CdCu₂F₈Sr [I4̄] was studied in DFT-r2SCAN, where its net spin moment equals 0.00 μ_B/atom.
La2Ni8RhAl [Cmmm] was studied in DFT-r2SCAN, where its net spin moment equals 0.17 μ_B/atom.
La₂NiO₆Ti [R3̄] was studied in r2SCAN+U, where its net spin moment equals 0.00 μ_B/atom.
LiNi(SO₄)F (lithium nickel fluorosulfate) [P1̄] was studied in r2SCAN+U, where its net spin moment equals 0.00 μ_B/atom.
La₂PZn [Cmcm] was studied in r2SCAN+rVV10, where its net spin moment equals 0.16 μ_B/atom.
Within r2SCAN+U, FeO₃Sr₂ [Immm] is found to have a net spin moment of 0.00 μ_B/atom.
Within r2SCAN+rVV10, Au₃Ba₂MnSb₄ [P4̄m2] is found to have a net spin moment of 0.00 μ_B/atom.
Within r2SCAN+U, RaNiAtO6 [C2] is found to have a net spin moment of 0.11 μ_B/atom.